## [Al(C2H5NO2)(OH)(H2O)4]2+ cation in aqueous media, octahedral, singlet, ligand bound by 1 carboxyl O, protonated at amine N; ligand, in any protonation state: glycinate
ωB97M-V/SMD//B3LYP-D4 with no outer waters results
HOMO energy: -10.903 eV
LUMO energy (may be a diffuse state): 0.364 eV
continuum solvation energy: -892.4 kJ/mol
dipole moment (about the center of mass): 3.28 D

## [RuO2F2(H2O)]⁰(aq), trigonal bipyramidal, triplet
ωB97M-V/SMD//B3LYP-D4 with no outer waters results
HOMO energy: -10.644 eV
LUMO energy (may be a diffuse state): -2.244 eV
continuum solvation energy: -98.4 kJ/mol
dipole moment: 9.46 D

## [B(H3SiO4)(OH)2]⁰(aq), trigonal planar, singlet, ligand bound by 1 O, protonated at O ×3; ligand, in any protonation state: silicate
ωB97M-V/SMD//B3LYP-D4 with no outer waters results
HOMO energy: -11.567 eV
LUMO energy (may be a diffuse state): 0.490 eV
continuum solvation energy: -81.9 kJ/mol
dipole moment: 1.95 D

## aqueous [Pb(C6H5O7)(H2O)2]⁻ ion, roughly square pyramidal, singlet, ligand bound by 1 alcohol OH and 2 carboxyl O, protonated at coordinated alcohol O; ligand, in any protonation state: citrate
ωB97M-V/SMD//B3LYP-D4 with no outer waters results
HOMO energy: -9.603 eV
LUMO energy (may be a diffuse state): 0.789 eV
continuum solvation energy: -392.3 kJ/mol
dipole moment (about the center of mass): 22.29 D

## [Ti(SO4)2(H2O)4]⁰(aq), pentagonal bipyramidal, singlet, ligand bound by 3 sulfuryl O; ligand, in any protonation state: sulfate
ωB97M-V/SMD//B3LYP-D4 with no outer waters results
HOMO energy: -10.470 eV
LUMO energy (may be a diffuse state): -0.937 eV
continuum solvation energy: -424.3 kJ/mol
dipole moment: 30.02 D

## [RuF(OH)2(H2O)3]⁰(aq), octahedral, S = 1/2
ωB97M-V/SMD//B3LYP-D4 with no outer waters results
HOMO energy: -8.524 eV
LUMO energy (may be a diffuse state): 0.446 eV
continuum solvation energy: -200.3 kJ/mol
dipole moment: 5.38 D

## aqueous [AsO2(OH)2]⁻ ion, singlet, tetrahedral structure
ωB97M-V/SMD//B3LYP-D4 with no outer waters results
HOMO energy: -10.244 eV
LUMO energy (may be a diffuse state): 0.754 eV
continuum solvation energy: -327.8 kJ/mol
dipole moment (about the center of mass): 7.17 D

## [VO(C2H3O2)(OH)2(H2O)]⁰(aq), distorted octahedral, singlet, ligand bound by 2 carboxyl O; ligand, in any protonation state: acetate
ωB97M-V/SMD//B3LYP-D4 with no outer waters results
HOMO energy: -11.045 eV
LUMO energy (may be a diffuse state): -0.535 eV
continuum solvation energy: -71.0 kJ/mol
dipole moment: 2.21 D

## aqueous [Ir(NH3)3(H2O)3]³⁺, octahedral, singlet
ωB97M-V/SMD//B3LYP-D4 with no outer waters results
HOMO energy: -10.337 eV
LUMO energy (may be a diffuse state): 0.386 eV
continuum solvation energy: -1894.0 kJ/mol
dipole moment (about the center of mass): 3.28 D

## aqueous [Ru(C3H2O4)(H2O)4]⁺, octahedral, doublet, ligand bound by 2 carboxyl O; ligand, in any protonation state: malonate
ωB97M-V/SMD//B3LYP-D4 with no outer waters results
HOMO energy: -9.666 eV
LUMO energy (may be a diffuse state): -1.227 eV
continuum solvation energy: -530.4 kJ/mol
dipole moment (about the center of mass): 25.05 D

## [NbF4(OH)(H2O)]⁰(aq), distorted octahedral, S = 0
ωB97M-V/SMD//B3LYP-D4 with no outer waters results
HOMO energy: -12.674 eV
LUMO energy (may be a diffuse state): -0.085 eV
continuum solvation energy: -80.7 kJ/mol
dipole moment: 1.82 D

## [As(C6H4O2)(OH)]⁰(aq), trigonal pyramidal, singlet, ligand bound by 2 phenolic O; ligand, in any protonation state: catecholate
ωB97M-V/SMD//B3LYP-D4 with no outer waters results
HOMO energy: -8.299 eV
LUMO energy (may be a diffuse state): 1.122 eV
continuum solvation energy: -65.5 kJ/mol
dipole moment: 4.29 D

## aqueous [RuO2F2(OH)]⁻, trigonal bipyramidal, triplet
ωB97M-V/SMD//B3LYP-D4 with no outer waters results
HOMO energy: -9.936 eV
LUMO energy (may be a diffuse state): -1.713 eV
continuum solvation energy: -240.1 kJ/mol
dipole moment (about the center of mass): 2.89 D

## [Fe(C3H5NO2S)(H2O)3]⁺ cation in water, octahedral, sextet, ligand bound by 1 amine N, 1 carboxyl O and 1 thiol S; ligand, in any protonation state: L-cysteinate
ωB97M-V/SMD//B3LYP-D4 with no outer waters results
remark: a ligand is largely a radical, so the oxidation state is only formal
HOMO energy: -8.915 eV
LUMO energy (may be a diffuse state): -1.688 eV
continuum solvation energy: -398.6 kJ/mol
dipole moment (about the center of mass): 19.34 D

## aqueous [TiO(C2H4NO2)(OH)2(H2O)]⁻ ion, distorted octahedral, singlet, ligand bound by 1 amine N and 1 carboxyl O; ligand, in any protonation state: glycinate
ωB97M-V/SMD//B3LYP-D4 with no outer waters results
HOMO energy: -9.903 eV
LUMO energy (may be a diffuse state): 0.787 eV
continuum solvation energy: -347.8 kJ/mol
dipole moment (about the center of mass): 9.20 D

## aqueous [Cu(CN)2(H2O)2]⁻ ion, roughly seesaw, singlet, ligand bound by 2 C; ligand, in any protonation state: cyanide
ωB97M-V/SMD//B3LYP-D4 with no outer waters results
HOMO energy: -8.628 eV
LUMO energy (may be a diffuse state): 1.025 eV
continuum solvation energy: -258.2 kJ/mol
dipole moment (about the center of mass): 5.58 D

## aqueous [Ru(NO3)(H2O)5]⁺, octahedral, singlet, ligand bound by 1 O; ligand, in any protonation state: nitrate
ωB97M-V/SMD//B3LYP-D4 with no outer waters results
HOMO energy: -8.237 eV
LUMO energy (may be a diffuse state): 0.450 eV
continuum solvation energy: -381.6 kJ/mol
dipole moment (about the center of mass): 16.44 D

## aqueous [NbOF4(OH)]²⁻, octahedral, singlet
ωB97M-V/SMD//B3LYP-D4 with no outer waters results
HOMO energy: -10.673 eV
LUMO energy (may be a diffuse state): 0.975 eV
continuum solvation energy: -858.6 kJ/mol
dipole moment (about the center of mass): 2.08 D

## [Ga(C2H8N2)(OH)(H2O)3]2+ cation in aqueous media, octahedral, singlet, ligand bound by 2 amine N; ligand, in any protonation state: ethylenediamine
ωB97M-V/SMD//B3LYP-D4 with no outer waters results
HOMO energy: -10.947 eV
LUMO energy (may be a diffuse state): 0.321 eV
continuum solvation energy: -913.9 kJ/mol
dipole moment (about the center of mass): 7.63 D

## aqueous [Hf(NH2O)(OH)3(H2O)2], distorted pentagonal bipyramidal, singlet, ligand bound by 1 O on N and 1 amine N; ligand, in any protonation state: hydroxylamine
ωB97M-V/SMD//B3LYP-D4 with no outer waters results
HOMO energy: -9.764 eV
LUMO energy (may be a diffuse state): 0.674 eV
continuum solvation energy: -173.8 kJ/mol
dipole moment: 9.54 D

## aqueous [TeF6]²⁻, octahedral, singlet
ωB97M-V/SMD//B3LYP-D4 with no outer waters results
HOMO energy: -8.914 eV
LUMO energy (may be a diffuse state): 0.799 eV
continuum solvation energy: -793.5 kJ/mol
dipole moment (about the center of mass): 0.04 D

## [Fe(C3H4N2)(H2O)5]2+ cation in aqueous media, octahedral, quintet, ligand bound by 1 ring N, protonated at ring N; ligand, in any protonation state: pyrazole
ωB97M-V/SMD//B3LYP-D4 with no outer waters results
HOMO energy: -8.914 eV
LUMO energy (may be a diffuse state): 0.374 eV
continuum solvation energy: -827.3 kJ/mol
dipole moment (about the center of mass): 10.05 D

## aqueous [SnCl3]⁻ ion, trigonal pyramidal, S = 0
ωB97M-V/SMD//B3LYP-D4 with no outer waters results
HOMO energy: -8.656 eV
LUMO energy (may be a diffuse state): 0.769 eV
continuum solvation energy: -199.1 kJ/mol
dipole moment (about the center of mass): 6.88 D

## [Pd(NH3)2(H2O)2]2+ cation in aqueous media, square-planar geometry, singlet state
ωB97M-V/SMD//B3LYP-D4 with no outer waters results
HOMO energy: -10.513 eV
LUMO energy (may be a diffuse state): -0.281 eV
continuum solvation energy: -919.3 kJ/mol
dipole moment (about the center of mass): 1.99 D